DFT results

* bare Cu(111), ordered monolayer of the sulfonic acid C18H38O3S (R-SO3H → RSO3* + ½ H2, R = octadecyl), 4.55 molecules per nm², 1 per cell: optB88-vdW on rev-vdW-DF2 geometries (remark: this kind of calculation missed its lab check; such changes were mostly too negative; noisy by about 0.05 eV) overlayer-induced change in work function ΔW -1.45 eV
* clean α-Al₂O₃(0001) surface, ordered monolayer of the sulfonic acid C18H38O3S (R-SO3H → RSO3* + H*, R = octadecyl, H* on a surface anion), packing density 5.11 molecules/nm², 1 per supercell: BEEF-vdW on rev-vdW-DF2 geometries (remark: this kind of calculation missed its lab check; such changes were mostly too negative) ΔΦ (vacuum level shift, no band bending) -1.94 eV